a free-standing (011) film of 8 cation layers cut from polar orthorhombic (Pca21) Hf0.5Zr0.5O2, polar axis c, Hf and Zr in alternate planes, with 4 H2O taken up on each face and 1 × (H⁺ taken off on the positive face and H⁺ added on the negative face) per 37 Å² cell by r²SCAN+rVV10 (remark: not checked against measurements; some molecules are loosely bound and turn easily; sensitive to the arrangement of H) => ΔE_vac (P+ surface minus P− surface) 0.18 eV